First-principles data

Q: What does LAK on r²SCAN geometries give for a Ga atom (bonded to 5 O at 1.89 to 1.96 Å) in a-Ga₂O₃ (defect-free, melt-quenched sample 5) (remark: such values missed their lab check; a learned potential made the glass)?
A: The quadrupole coupling C_Q of ⁷¹Ga is 20.8 MHz.

Task: estimate the LAK on r²SCAN geometries result for a Ga atom (bonded to 4 O; to 5 O without the defect; 2.88 Å from the defect) at an O vacancy (charge 0; the missing O was bonded to 3 Ga; nearest metals Ga at 1.3 Å, Ga at 1.8 Å, Ga at 2.9 Å, Zn at 3.4 Å and Ga at 3.5 Å) in amorphous Ga-Zn-O with Ga:Zn = 2:1 (remark: such values missed their lab check; a learned potential made the glass; includes a lasting rearrangement of the glass).
Answer: quadrupole coupling C_Q of ⁷¹Ga 16.4 MHz

Q: What does r²SCAN give for a Ga atom (bonded to 4 O; 3.63 Å from the defect) at an O vacancy (charge +2; the missing O was bonded to 2 In, 1 Ga and 1 Zn; nearest metals Ga at 2.1 Å, In at 2.3 Å, Zn at 2.6 Å, In at 3.1 Å and Zn at 3.3 Å) in amorphous In-Ga-Zn oxide (In:Ga:Zn = 1:2:1) (remark: such values missed their lab check; a learned potential made the glass)?
A: The quadrupole coupling C_Q of ⁷¹Ga is -16.4 MHz and the field-gradient asymmetry η is 0.87.

Task: estimate the r²SCAN result for a Ga atom (with a share of the trapped electrons; neighbours O at 1.90, 1.91 and 1.96 Å; nearest metal Zn at 2.43 Å; 1.75 Å from the defect) at an O vacancy with one H 3.9 Å away (charge -1; as H on metal; the missing O was bonded to 2 Ga and 1 Zn; the metals nearest to the vacant site are Zn at 1.2 Å, Ga at 1.8 Å, Ga at 2.2 Å, Zn at 3.1 Å and Zn at 3.6 Å) in amorphous oxide with a metal composition of In:Ga:Zn = 1:3:2 (remark: such values missed their lab check; a learned potential made the glass; metals trap two of the electrons, and in HSE06 such forms are almost never as stable as charge +1; includes a lasting rearrangement of the glass).
Answer: quadrupole coupling C_Q of ⁷¹Ga -29.6 MHz and field-gradient asymmetry η 0.46

Q: What does LAK on r²SCAN geometries give for a Ga atom (bonded to 4 O at 1.81 to 1.91 Å) in amorphous Ga-Zn-O with Ga:Zn = 1:5 (defect-free, melt-quenched sample 3) (remark: such values missed their lab check; a learned potential made the glass)?
A: The quadrupole coupling C_Q of ⁷¹Ga is 22.2 MHz.

Task: estimate the LAK on r²SCAN geometries result for a Ga atom (bonded to 4 O; 3.58 Å from the defect) at an O vacancy (charge 0; the missing O was bonded to 1 Ga and 3 Zn; nearest metals Ga at 1.6 Å, Zn at 1.7 Å, Zn at 1.9 Å, Zn at 2.4 Å and Zn at 3.4 Å) in amorphous In-Ga-Zn oxide (In:Ga:Zn = 2:1:3) (remark: such values missed their lab check; a learned potential made the glass).
Answer: quadrupole coupling C_Q of ⁷¹Ga 5.2 MHz

Task: estimate the HSE06 on r²SCAN geometries result for a Ga atom (bonded to 5 O; 3.74 Å from the defect) at an O vacancy (charge +2; the missing O was bonded to 1 In and 2 Ga; nearest metals Ga at 1.7 Å, Ga at 2.3 Å, In at 2.5 Å, Ga at 3.0 Å and Ga at 3.2 Å) in amorphous In-Ga-O with In:Ga = 1:5 (remark: such values missed their lab check; a learned potential made the glass).
Answer: quadrupole coupling C_Q of ⁷¹Ga 16.3 MHz

Q: What does r²SCAN give for a Ga atom (bonded to 4 O and 1 H; to 4 O without the defect; 1.96 Å from the defect) at interstitial H (charge -1; as H on metal; nearest metals Ga at 1.6 Å, Ga at 2.0 Å, Ga at 2.9 Å, In at 3.0 Å and Zn at 3.3 Å) in amorphous oxide with a metal composition of In:Ga:Zn = 1:3:6 (remark: such values missed their lab check; a learned potential made the glass; usually not the lowest form at this charge)?
A: The quadrupole coupling C_Q of ⁷¹Ga is -15.3 MHz and the field-gradient asymmetry η is 0.46.

Q: What does LAK on r²SCAN geometries give for a Ga atom (bonded to 4 O at 1.83 to 1.86 Å) (the higher in coupling of 2 such) in amorphous Ga-Zn-O with Ga:Zn = 1:1 (defect-free, melt-quenched sample 6) (remark: such values missed their lab check; a learned potential made the glass)?
A: The quadrupole coupling C_Q of ⁷¹Ga is -8.6 MHz.

Task: estimate the LAK on r²SCAN geometries result for a Ga atom (bonded to 4 O at 1.80 to 1.89 Å) in amorphous oxide with a metal composition of In:Ga:Zn = 3:2:1 (defect-free, melt-quenched sample 5) (remark: such values missed their lab check; a learned potential made the glass; the sign means little, as η is near 1).
Answer: quadrupole coupling C_Q of ⁷¹Ga 22.0 MHz

Task: estimate the LAK on r²SCAN geometries result for a Ga atom (bonded to 5 O at 1.87 to 2.01 Å) in amorphous Ga-Zn-O with Ga:Zn = 5:1 (defect-free, melt-quenched sample 8) (remark: such values missed their lab check; a learned potential made the glass).
Answer: quadrupole coupling C_Q of ⁷¹Ga 24.2 MHz

Task: estimate the r²SCAN result for a Ga atom (neighbours O at 1.85, 1.89 and 1.93 Å; H at 1.55 Å; nearest metal Zn at 3.10 Å; 1.55 Å from the defect) at an O vacancy holding two H (charge 0; as two H on metals; the missing O was bonded to 2 Ga and 1 Zn; nearest metals Ga at 1.8 Å, Ga at 2.4 Å, Zn at 2.6 Å, Ga at 3.0 Å and Ga at 3.6 Å) in amorphous oxide with a metal composition of In:Ga:Zn = 1:4:1 (remark: such values missed their lab check; a learned potential made the glass; includes a lasting rearrangement of the glass).
Answer: quadrupole coupling C_Q of ⁷¹Ga -28.6 MHz and field-gradient asymmetry η 0.45

Q: What does r²SCAN with semicore states give for a Ga atom (bonded to 4 O at 1.82 to 1.95 Å) in amorphous InGaZnO4 (cooled at 3 K/ps) (defect-free, quenched sample 6) (remark: such values missed their lab check; a learned potential made the glass)?
A: The quadrupole coupling C_Q of ⁷¹Ga is 27.1 MHz.

Q: What does r²SCAN give for a Ga atom (bonded to 4 O; 2.55 Å from the defect) at interstitial H (charge -1; as a hydroxyl; nearest metals Zn at 2.3 Å, Zn at 2.4 Å, Ga at 2.5 Å, Ga at 2.6 Å and Zn at 2.7 Å) in amorphous oxide with a metal composition of In:Ga:Zn = 2:3:1 (remark: such values missed their lab check; a learned potential made the glass; metals trap two of the electrons, and in HSE06 such forms are almost never as stable as charge +1; the sign means little, as η is near 1)?
A: The quadrupole coupling C_Q of ⁷¹Ga is 21.3 MHz and the field-gradient asymmetry η is 0.93.

Task: estimate the LAK on r²SCAN geometries result for a Ga atom (bonded to 4 O at 1.83 to 1.87 Å) (the lower in coupling of 2 such) in amorphous In-Ga oxide (In:Ga = 1:2) (defect-free, quenched sample 7) (remark: such values missed their lab check; a learned potential made the glass).
Answer: quadrupole coupling C_Q of ⁷¹Ga 10.5 MHz

Q: What does r²SCAN give for a Ga atom (bonded to 4 O; 3.49 Å from the defect) at an O vacancy (charge +2; the missing O was bonded to 1 Ga and 2 Zn; nearest metals Zn at 2.4 Å, Zn at 2.5 Å, Ga at 3.0 Å, Zn at 3.1 Å and Ga at 3.3 Å) in amorphous oxide with a metal composition of In:Ga:Zn = 1:1:2 (remark: such values missed their lab check; a learned potential made the glass)?
A: The quadrupole coupling C_Q of ⁷¹Ga is 19.2 MHz and the field-gradient asymmetry η is 0.53.

Q: What does LAK on r²SCAN geometries give for a Ga atom (bonded to 4 O; to 5 O without the defect; 2.05 Å from the defect) at an O vacancy holding one H (charge +1; as H on metal; the missing O was bonded to 2 In and 1 Ga; nearest metals In at 2.0 Å, Ga at 2.0 Å, In at 2.1 Å, Ga at 3.2 Å and Zn at 3.6 Å) in amorphous oxide with a metal composition of In:Ga:Zn = 2:1:2 (remark: such values missed their lab check; a learned potential made the glass; includes a lasting rearrangement of the glass)?
A: The quadrupole coupling C_Q of ⁷¹Ga is 21.6 MHz.

Task: estimate the HSE06 on r²SCAN geometries result for a Ga atom (bonded to 4 O; 2.94 Å from the defect) at an O vacancy holding one H (charge -1; as H on metal; the missing O was bonded to 4 In; nearest metals In at 2.1 Å, In at 2.2 Å, In at 2.3 Å, In at 2.4 Å and Ga at 2.7 Å) in amorphous In-Ga-O with In:Ga = 2:1 (remark: such values missed their lab check; a learned potential made the glass; it may ionize in a larger cell; metals trap two of the electrons, and in HSE06 such forms are almost never as stable as charge +1).
Answer: quadrupole coupling C_Q of ⁷¹Ga 21.6 MHz

Q: What does HSE06 on r²SCAN geometries give for a Ga atom (bonded to 4 O; 3.12 Å from the defect) at interstitial H (charge -1; as H on metal; nearest metals Ga at 1.5 Å, Ga at 2.6 Å, Zn at 2.9 Å, Zn at 3.0 Å and Ga at 3.1 Å) in amorphous Ga-Zn-O with Ga:Zn = 1:2 (remark: such values missed their lab check; a learned potential made the glass; usually not the lowest form at this charge; includes a lasting rearrangement of the glass; the sign means little, as η is near 1)?
A: The quadrupole coupling C_Q of ⁷¹Ga is 13.4 MHz.